DFT results

crystal; symmetry; case; theory; result
rhombohedral Ca2SrP2O8; R-3m; -; r²SCAN; me* 1.49 m_0
Mg4ZnO5; I4/m; +2% biaxial strain in the (001) plane, other dimensions held; rigid-ion Morse (force field); "strain energy per atom 8.814 meV atom⁻¹; average in-plane stress (σxx + σyy)/2 (tensile > 0) 7.026 GPa"